HSE06 gives MnZn5Se6 (Pmm2) a computed largest energy gap near the Fermi level of 1.928 eV, a computed ε(lowest unoccupied) − ε(highest occupied) of 1.928 eV and a largest on-site spin moment of 4.466 μ_B.
LDA gives HfZrTaNb2N5 (Imm2) (remark: doubtful: it includes the strain energy of another functional's geometry) an enthalpy of mixing ΔH_mix from the Imm2 end members Zr2TaNb2N5 and Hf2TaNb2N5 of 0.227 meV per atom.
MACE-MPA-0 (machine-learned potential) gives NiRh2Te4 (Cm) a ΔEf of -0.36 eV atom⁻¹.
PBE+D3(BJ) predicts that a free-standing 2D crystal of HfSn2SSe5 (Cm) (number of layers: 1) has a ΔEf of -0.59 eV atom⁻¹.
MACE-MPA-0 (machine-learned potential) predicts that the (010) facet of Zr2PtNi (P2_1/m) (8.4 Å thick film) has a surface energy of 1.69 J m⁻².
HSE06@PBE gives the (11-20) surface of BeZnO2 (P3m1) (5.9 Å film) a computed minimum direct band gap of 4.319 eV.
PBEsol gives the (001) surface of alpha-cristobalite SiO2 (P41212) (7.1 Å film) an ionization potential of 7.80 eV. Experiment gives SiO2 (amorphous) an ionisation energy of 9.4 eV.
PBEsol predicts that a neutral Se antisite on the Sb site (Se_Sb) (3-fold site) in a sheet of Bi2Sb2Se3Te3 (20-atom supercell, elemental reference states) has a ΔEf of 1.24 eV.
r²SCAN+rVV10 gives a sheet of Bi2Br3I3 (Cm) (2 layers) (remark: doubtful) an ionization potential of 6.74 eV.
HSE06@PBE gives a sheet of skippenite (Bi2Se2Te) (R-3m) (1 layer) an ionization potential of 6.22 eV.
SevenNet-l3i5 (machine-learned potential) gives ordered NiGe0.5Si0.5 (P2_1/m) a mean atomic volume of 12.9 Å³/atom.
PBE+D3(BJ) gives a free-standing 2D crystal of HfPt3S3Se5 (Pm) (layer count 2) a computed bandgap energy of 0.19 eV.
PW91 gives a neutral vacancy on the Nb sublattice (V_Nb) in TiNbSi4 (Amm2) (cell size N_atoms = 30) a density of states within about 0.4 eV of the Fermi energy of 0.317 states/eV per atom.
PBEsol+D3 predicts that Mg substituting for Ga in GaBP2 (R3m) (1 in 7) (remark: doubtful: it includes the strain energy of another functional's geometry) has a ΔE_sub of 0.70 eV.
PBEsol predicts that PtGe2 (Pnnm) has a computed bandgap energy of 0.00 eV. When PtGe2 (Pnnm) is measured, the band gap is 0 eV (metallic, no gap).
HSE06@PBE gives the (11-20) surface of Ga2PAs (P3m1) (7.8 Å film) an electron affinity χ of 3.55 eV.